DFT results

1. Al₂GaB₂Sb₅ (R3m), -0.5% strain applied along the [0001] axis: PBEsol lowest ω_opt(Γ) (< 0 if imaginary) 35.47 cm^-1
2. ZrAl (P4/nmm), at the lattice parameters of MgZr: r2SCAN Fermi velocity averaged over the Fermi surface 3.217 10⁵ m/s, basal-plane ρλ 12.65 10⁻¹⁶ Ω m²
3. BaScSe2 (R-3m): r2SCAN mass density 5.266 g/cm^3, avg. NN distance rNN 2.903 Å, cell parameter a 4.137 Å, c-axis lattice parameter 21.71 Å, average nearest-neighbor distance at the 6-coordinate Ba site 3.223 Å
4. RuOsCaO₆ (P312): MACE-MPA-0 (machine-learned potential) lowest ω_opt(Γ) (< 0 if imaginary) 106.2 cm^-1
5. Mg₂SiO₄ (I4̄2d): LDA (remark: doubtful: it includes the strain energy of another functional's geometry) relative total energy (Fd3̄m phase taken as zero) 29.40 meV atom⁻¹
6. ScInN₂ (I4̄2d): MS1 calculated band gap Eg 2.04 eV
7. BiMgKBr₆ (P312): HLE17 CBM effective mass 1.66 m0
8. BaLi4As2 (R-3m): PBEsol bulk modulus B0 37 GPa
9. AlGaB₂Sb₄ (Pmm2), ε_biax = +3% in the (001) plane: PET-OMat-S (machine-learned potential) strain energy 13.57 meV atom⁻¹, average in-plane stress (tensile positive) 2.968 GPa
10. NaKSbH (P3m1): SOGGA calculated band gap Eg 0.72 eV
11. Co₂W (Cmcm): HSE06 calculated band gap Eg 0.00 eV
12. Bi₂Ni₂LaBa (P3̄m1): PBEsol near-Fermi-level density of states (DOS, window half-width ≈ 0.2 eV) 0.850 states/eV per atom